Calculated properties

At the DFT-LDA level, Li<sub>3</sub>SbSe<sub>3</sub>S (Cm) shows a theoretical direct gap E<sub>g</sub>,dir of 1.517 eV.
At the SevenNet-0 (machine-learned potential) level, Ca<sub>2</sub>MgSe<sub>3</sub> (P-3m1) shows a frequency of the lowest Γ-point optical mode (negative values denote imaginary frequencies) of 72.37 cm⁻¹.
At the r2SCAN meta-GGA level, Al3B2As5 (Imm2) shows a mean atomic volume of 18.9 Å3/atom.
According to DFT (PBEsol), V<sub>6</sub>PtCd (Pm-3) (remark: doubtful: the average over energy may be far from the value at the Fermi level itself, and can even change the other way) has a N(E) within ~0.2 eV of E<sub>F</sub> of 1.395 states/eV per atom.